Simulation summary

HSE06 hybrid DFT predicts that V_Si^0 in SrPd2GaSi (#129) (40-atom supercell, referenced to the pure elements) (remark: doubtful: it includes the strain energy of another functional's geometry) has a formation energy of 1.10 eV. HSE06 hybrid DFT predicts that Ag_Pd^0 in Ca2Pd3Ag (#166) (24-atom supercell, referenced to the pure elements) (remark: doubtful: it includes the strain energy of another functional's geometry) has a formation energy of 0.77 eV. HSE06 hybrid DFT gives He_i^0 in potassium hexafluoroiridate(IV) (#164) (27-atom supercell, referenced to the pure elements) (remark: doubtful: it includes the strain energy of another functional's geometry) a formation energy of 0.90 eV. PET-OMat-S (machine-learned potential) gives Ni_Ge^0 in Heusler LiNi2Ge (32-atom supercell, referenced to the pure elements) a formation energy of 1.65 eV. GGA-PBEsol gives V_Pt^0 (site 2 of 4) in Pt7Cu4 (#2) (Cu-rich case, periodic cell with 33 atoms) a formation energy of 1.24 eV. PET-OMAD-S (machine-learned potential) predicts that a neutral Au interstitial in BaAuIn3 (I4mm) (25-atom cell, from the pure elements) has a formation energy of 0.72 eV. SevenNet-0 (machine-learned potential) predicts that V_F^0 (site 1 of 2) in CsH4AlO2F4 (#15) (24-atom supercell, referenced to the pure elements) (remark: doubtful: a label or description may not fit the structure that was computed) has a formation energy of 5.64 eV. WC gives Cu_i^0 in Y6VO12 (#148) (38-atom supercell, referenced to the pure elements) (remark: doubtful: it includes the strain energy of another functional's geometry) a formation energy of -0.77 eV. r2SCAN meta-GGA gives O_i^0 in La4SbP2Se (#10) (32-atom supercell, referenced to the pure elements) a formation energy of -3.56 eV. r2SCAN+D3(BJ) predicts that V_Ga^0 (site 5 of 8) in Ga8Te3Se3S2 (#8) (32-atom supercell, referenced to the pure elements) (remark: doubtful: it includes the strain energy of another functional's geometry) has a formation energy of 2.22 eV. HSE06 hybrid DFT predicts that v_Pd^0 in V3PdCu (#107) (25-atom supercell, referenced to the pure elements) (remark: doubtful: it includes the strain energy of another functional's geometry) has a formation energy of 2.24 eV. HSE06 hybrid DFT predicts that a neutral Au interstitial in CaPd4Au8 (C2/m) (26-atom cell, from the pure elements) (remark: doubtful: it includes the strain energy of another functional's geometry) has a formation energy of 1.53 eV. GGA-PBEsol gives a neutral V vacancy in VNi (P4/nmm) (32-atom cell, Ni-rich) a formation energy of 2.49 eV. GGA-PBEsol predicts that V_Mn^0 in Mn2AgSnSe4 (#121) (32-atom supercell, referenced to the pure elements) has a formation energy of 0.13 eV. MACE-MPA-0 (machine-learned potential) predicts that Si_Pd^0 in Ca2Pd2Si (#43) (30-atom supercell, referenced to the pure elements) has a formation energy of 0.91 eV. DFT-LDA gives Cl_Ge^0 in Y2GeCl2 (#166) (35-atom supercell, referenced to the pure elements) (remark: doubtful: it includes the strain energy of another functional's geometry) a formation energy of -1.74 eV.